{"compound": "amorphous InGaZnO4", "system": "96 O atoms, defect-free, quenched sample 4", "method": "HSE06 on r2SCAN geometries", "remark": "such values missed their lab check; a learned potential made the glass", "average magnitude of the ¹⁷O quadrupole coupling constant C_Q over all O atoms [MHz]": 3.82, "⟨abs(C_Q)⟩ of ¹⁷O over the 54 sites with 3 metal–O bonds each [MHz]": 4.83, "⟨abs(C_Q)⟩ of ¹⁷O over the 42 sites with 4 metal–O bonds each [MHz]": 2.52}